DFT results

Ba2BiAlO6 in Fm-3m by HSE06 + SOC → 900 K thermoelectric power (TEP) without doping -536 μV/K
In2TeSe in P-6m2 by r2SCAN + SOC (remark: The undoped crystal's own electrons and holes change the coefficient by 10 μV/K or more up to 10¹⁸ per cm³ at 600 K and up to 10¹⁹ at 900 K, and the second set's often at heavier doping and lower temperature too. Those values, of which some even have their sign reversed, hang on the gap, and on giving electrons and holes the same relaxation time. r2SCAN usually makes a gap too narrow. HSE06 gives these bands a gap of 0.59 eV) → intrinsic c-axis thermopower at 300 K 12 μV/K, intrinsic c-axis thermopower at 600 K 22 μV/K, intrinsic c-axis thermopower at 900 K 35 μV/K